DFT results

Formula	Symmetry	Theory	Result
AgScNpSe₄	Imma	r2SCAN+rVV10	effective mass of holes in the a direction 1.4 m0; hole eff. mass (c direction) 2.2 m0; effective mass of holes in the b direction 3.3 m0
La₃BeTiS₇	P6₃	r²SCAN	valence-band hole effective mass within the ab plane 32 m0; hole eff. mass (c direction) 0.57 m0